{"formula": "Ge on Si's site with added H near the interface of nitrided SiO2 on the polar faces of 4H-SiC", "case": "3.2 Å deep on the 4H-SiC side of interface 1, nitrided SiO2/Si-face 4H-SiC(0001)", "xc": "HISS", "remark": "one site in one model; a metastable level in HSE06; the same calculation in HSE06 missed its lab check", "(+1/0) charge transition level above the VBM of 4H-SiC [eV]": 2.59, "(0/-1) charge transition level above the VBM of 4H-SiC [eV]": 2.26}